Rh2O3(II)-type indium(III) oxide (+4.5% equibiaxial strain in (001)) was studied in r2SCAN, where its longest O bond length in the first coordination shell equals 2.402 Å and its lattice strain Δd/d_0 of the (001) planes equals -3.780 %.
RuZn2Pd in Cmmm was studied in r2SCAN, where its lattice constant a equals 4.226 Å, its b equals 4.224 Å, its lattice parameter c equals 6.098 Å, its D_calc equals 10.32 g/cm³, its nearest-neighbor distance averaged over all atoms equals 2.597 Å and its average distance between Ru and its 8 nearest neighbours equals 2.589 Å.